DFT results

Sc$_3$Ni$_2$Ga [P4/mmm] / r²SCAN / plasma energy (a): 5.3 eV / plasma energy (c): 4.0 eV
Sc$_2$MgRh$_4$Ga [P4/mmm] / r²SCAN / phonon energy below which half of the resistivity at 77 K lies: 16 meV